At the DD-PBE0 on HSE06 geometries level, Li on Zr's site in monoclinic ZrO2 (P21/c) (charge -2, spin 1/2, about C1 symmetry, nucleus: Zr with 7 O at 2.05 to 2.27 Å, 4.77 Å from the atom with the most spin) (remark: this charge is never the stable one) shows a quadrupole interaction constant eQV_zz/h for zirconium-91 of -25.7 MHz and a net unpaired spin inside the atomic Voronoi polyhedron of 0.001 electrons.